Calculated properties

Formula & Symmetry & Functional & V/N [Å3/atom] \\
\hline
tetragonal As2Ga3P & I-4m2 & DFT-PBEsol & 21.8 \\
K3TaNb2O9 & Cmmm & PET-OMat-S+D3(BJ) (machine-learned potential) & 13.0 \\